Simulation summary

rhombohedral LaNiSi2(11-20) slab [R-3m], 7.8 Å film by TM -> work function 3.57 eV
SnPS3, Tl incorporated on the Sn sublattice (Tl_Sn) in a sheet, 16.7% Tl by vdW-DF -> work function 5.71 eV